Simulation summary

Crystal	System	Functional	Average Bader charge per Tm atom [e]	Average Bader charge per Zr atom [e]	Average Bader charge per O atom [e]
monoclinic (P21/c) ZrO2 with Tm on 6.25% of the cation sites and compensating vacancies on 1.56% of the O sites	stress-free, one quasi-random Zr30Tm2O63 cell	r2SCAN+rVV10	2.19	2.68	-1.34